First-principles data

formula & symmetry & system & theory & remark & result \\
\hline
Mg4ZnSb & R-3m & - & DFT-PBEsol & doubtful & electronic DOS in a window of about ±0.2 eV centered on the Fermi energy 0.251 states/eV per atom \\
cubic BaNbO₃ & - & - & DFT-PBEsol & - & electronic DOS in a window of about ±0.2 eV centered on the Fermi energy 0.241 states/eV per atom; isotropic shear modulus μ (Hill approximation) 97.59 GPa; Young's modulus (Voigt–Reuss–Hill average) 249.3 GPa; elastic tensor component C11 349.9 GPa; elastic tensor component C12 104.7 GPa; elastic tensor component C44 83.72 GPa \\
NbTe₄W & - & sheet, under an in-plane biaxial strain of +4% & WC & - & electronic DOS in a window of about ±0.2 eV centered on the Fermi energy 0.673 states/eV per atom \\
ordered Sn₀.₂₅Si₀.₇₅ & C2 & - & DFT-PBEsol & - & electronic DOS in a window of about ±0.2 eV centered on the Fermi energy 0.171 states/eV per atom \\
Ag₃Fe & Pmm2 & - & DFT-PBEsol & - & electronic DOS in a window of about ±0.2 eV centered on the Fermi energy 0.740 states/eV per atom; spin polarisation of the electronic states near the Fermi level -65.10 %; largest on-site spin moment 2.857 Bohr magnetons \\
NbSi₆Ta₂ & C222 & -1% (001) biaxial strain & DFT-PBE & - & electronic DOS in a window of about ±0.2 eV centered on the Fermi energy 0.359 states/eV per atom; E_strain 3.933 meV atom⁻¹; average in-plane stress (tensile positive) -4.281 GPa \\
Co₃Ir & Pm3̄m & same cell size and shape as TaCo₃ & PW91 & - & electronic DOS in a window of about ±0.2 eV centered on the Fermi energy 1.584 states/eV per atom; spin polarisation of the electronic states near the Fermi level -13.08 %; largest on-site spin moment 1.362 Bohr magnetons \\
SiTi & Cmmm & -1% uniaxial strain parallel to [001] & DFT (LDA) & - & electronic DOS in a window of about ±0.2 eV centered on the Fermi energy 0.528 states/eV per atom; E_strain 0.934 meV atom⁻¹; σ_uniaxial (tensile > 0) -1.973 GPa \\
NbO₄Ti & I4̄m2 & - & DFT-PBE & - & electronic DOS in a window of about ±0.2 eV centered on the Fermi energy 0.593 states/eV per atom; spin polarisation of the electronic states near the Fermi level 72.18 %; largest on-site spin moment 0.452 Bohr magnetons \\
rutile VO2 & P42/mnm & - & DFT-PBEsol & - & electronic DOS in a window of about ±0.2 eV centered on the Fermi energy 0.498 states/eV per atom; spin polarisation of the electronic states near the Fermi level 86.74 %; largest on-site spin moment 1.001 Bohr magnetons \\
NiPd & Pm3̄m & - & DFT (LDA) & - & electronic DOS in a window of about ±0.2 eV centered on the Fermi energy 1.690 states/eV per atom; avg. Fermi velocity v_F 2.662 10⁵ m/s; spin polarisation of the electronic states near the Fermi level -34.01 %; largest on-site spin moment 0.546 Bohr magnetons \\
AgAl & P63/mmc & - & DFT (LDA) & - & electronic DOS in a window of about ±0.2 eV centered on the Fermi energy 0.298 states/eV per atom; avg. Fermi velocity v_F 9.114 10⁵ m/s \\